{"formula": "amorphous In-Ga oxide (In:Ga = 1:5)", "case": "O atom (bonded to 3 Ga at 1.78 to 1.99 Å), defect-free, quenched sample 2", "xc": "r²SCAN", "remark": "such values missed their lab check; a learned potential made the glass", "¹⁷O quadrupolar coupling constant C_Q [MHz]": 5.87, "EFG asymmetry parameter η": 0.38}
{"formula": "amorphous In-Ga-Zn-O (In:Ga:Zn = 5:1:3)", "case": "O atom (bonded to 2 In and 2 Zn; 2.81 Å from the defect) at an O vacancy holding two H (charge 0; as two H on metals; the missing O was bonded to 3 In and 1 Zn; nearest metals In at 1.9 Å, In at 2.5 Å, In at 2.5 Å, Zn at 2.6 Å and In at 3.6 Å)", "xc": "HSE06 on r2SCAN geometries", "remark": "such values missed their lab check; a learned potential made the glass", "¹⁷O quadrupolar coupling constant C_Q [MHz]": 2.15}
{"formula": "amorphous In-Ga-Zn-O (In:Ga:Zn = 3:1:1)", "case": "O atom (bonded to 4 Zn; 3.02 Å from the defect) at an O vacancy (charge 0; the missing O was bonded to 1 In and 3 Zn; nearest metals In at 1.2 Å, Zn at 2.0 Å, Zn at 2.4 Å, Zn at 2.8 Å and Zn at 3.3 Å)", "xc": "HSE06 on r2SCAN geometries", "remark": "such values missed their lab check; a learned potential made the glass; the sign means little, as η is near 1", "¹⁷O quadrupolar coupling constant C_Q [MHz]": -0.93}
{"formula": "amorphous Ga-Zn oxide (Ga:Zn = 1:5)", "case": "O atom (bonded to 1 Ga and 2 Zn; 3.24 Å from the defect) at an O vacancy (charge 0; the missing O was bonded to 4 Zn; nearest metals Zn at 1.6 Å, Zn at 1.7 Å, Zn at 1.7 Å, Zn at 1.9 Å and Zn at 3.7 Å)", "xc": "HSE06 on r2SCAN geometries", "remark": "such values missed their lab check; a learned potential made the glass", "¹⁷O quadrupolar coupling constant C_Q [MHz]": 4.22}
{"formula": "amorphous In-Ga-Zn-O (In:Ga:Zn = 2:1:2)", "case": "O atom (bonded to 1 In and 3 Zn at 1.91 to 2.15 Å), pristine structure from quench run 3", "xc": "HSE06 on r2SCAN geometries", "remark": "such values missed their lab check; a learned potential made the glass; the sign means little, as η is near 1", "¹⁷O quadrupolar coupling constant C_Q [MHz]": 2.62}
{"formula": "amorphous In-Ga-Zn-O (In:Ga:Zn = 2:1:1)", "case": "O atom (bonded to 3 In and 1 Zn; 3.85 Å from the defect) at an O vacancy holding one H (charge -1; as H on metal; the missing O was bonded to 2 In and 1 Ga; nearest metals Ga at 1.5 Å, In at 1.7 Å, In at 2.3 Å, Ga at 3.8 Å and In at 3.9 Å)", "xc": "LAK on r2SCAN geometries", "remark": "such values missed their lab check; a learned potential made the glass; metals trap two of the electrons, and in HSE06 such forms are almost never as stable as charge +1", "¹⁷O quadrupolar coupling constant C_Q [MHz]": -1.80}
{"formula": "amorphous In-Ga-Zn-O (In:Ga:Zn = 4:2:3)", "case": "O atom (neighbours Ga at 1.87 Å (which has 4 O), Ga at 1.90 Å (4 O), In at 2.23 Å (5 O), In at 2.62 Å (5 O); 2.4 Å from the defect) at an O vacancy holding one H (charge +1; as H on metal; the missing O was bonded to 3 In; nearest metals In at 2.0 Å, In at 2.2 Å, In at 2.2 Å, Ga at 3.0 Å and Zn at 3.1 Å)", "xc": "LAK on r2SCAN geometries", "remark": "such values missed their lab check; a learned potential made the glass", "¹⁷O quadrupolar coupling constant C_Q [MHz]": 2.89, "EFG asymmetry parameter η": 0.71}
{"formula": "InGaZnO4 with an amorphous structure", "case": "O atom (bonded to 1 In, 1 Ga and 2 Zn; 3.72 Å from the defect) at an O vacancy holding one H (charge -1; as H on metal; the missing O was bonded to 1 In, 1 Ga and 2 Zn; nearest metals Zn at 1.9 Å, Zn at 2.1 Å, In at 2.7 Å, Ga at 2.7 Å and Zn at 3.1 Å)", "xc": "LAK on r2SCAN geometries", "remark": "such values missed their lab check; a learned potential made the glass; metals trap two of the electrons, and in HSE06 such forms are almost never as stable as charge +1", "¹⁷O quadrupolar coupling constant C_Q [MHz]": 2.41}